First-principles data

We ran SevenNet-0 (machine-learned potential) on tetragonal AgInS2 and found that its formation enthalpy is -0.44 eV atom⁻¹.

We ran PET-MAD-S 1.6+D3(BJ) (machine-learned potential) on monoclinic ordered Sb2Se1.5S1.5 in C2/m and found that its formation enthalpy is -0.29 eV atom⁻¹.

When a sheet of B3P2N in Cmcm (1 layer) is calculated with rev-vdW-DF2, the formation enthalpy is -0.23 eV atom⁻¹.

We ran MACE-MPA-0 (machine-learned potential) on rhombohedral CoPt2NiSi2 in R3m and found that its formation enthalpy is -0.49 eV atom⁻¹.